DFT results

Within DFT-PBE, delta-AuSn(10-10) (11.3 Å film) is found to have an electron work function of 4.3 eV. Within WC, trigonal N3 Ti2 Zr1(10-10) (P-3m1) (10.6 Å film) is found to have an electron work function of 4.0 eV. trigonal Be2 Si2 Ta1 Y1(11-20) (P-3m1) (7.4 Å film) was studied in DFT-PBEsol, where its electron work function equals 4.2 eV. trigonal Fe2 Ni9 Pt1(0001) (P-3m1) (18.6 Å film) was studied in PW91, where its electron work function equals 4.9 eV. Within DFT (r2SCAN), monoclinic Ge1 Si3 Ti2(100) (C2) (4.2 Å film) is found to have an electron work function of 4.3 eV. Within PBE+D4, a freestanding sheet of rhombohedral C1 S1 Si1 Zn1 (R3m) (2 layers) (remark: doubtful) is found to have an electron work function of 3.7 eV. Within DFT-PBEsol, a (010) thin film of titanium digermanide (about 11 Å thick) is found to have an electron work function of 4.6 eV. Within DFT-PBE, the (001) surface of Fe (Fm-3m) (15.3 Å film) (remark: doubtful) is found to have an electron work function of 4.9 eV. In experiments on Fe (Im-3m), the work function is 4.4 eV ((001) face, approximate value).